Simulation summary

Zr$_{2}$Ni$_{4}$GaSb (zirconium nickel gallium antimonide) (P$\bar{3}$m1) by DFT-r2SCAN -> atomic volume 15.1 Å3/atom
Ba-Au compound Ba$_{5}$Au (P4/mmm) by DFT-r2SCAN -> atomic volume 53.3 Å3/atom
Ba2FeO3F (P4/nmm) by r²SCAN+U -> atomic volume 15.9 Å3/atom
Mg-Ag-In compound Mg$_{6}$AgIn$_{5}$ (Cmmm) by DFT-r2SCAN -> atomic volume 21.9 Å3/atom
BaAgSn$_{2}$S$_{6}$ (barium silver tin sulfide) (C2/c) by r²SCAN+rVV10 -> atomic volume 25.8 Å3/atom
Sc-Ni-Pt compound ScNi$_{2}$Pt (P4/mmm) by DFT-r2SCAN -> atomic volume 13.6 Å3/atom
Fr$_{3}$Co$_{2}$Cl$_{8}$ (francium cobalt chloride) (R$\bar{3}$m) by r²SCAN+U+rVV10 -> atomic volume 32.7 Å3/atom
LiSr3Os2O9 (P-3m1) by DFT-r2SCAN -> atomic volume 12.2 Å3/atom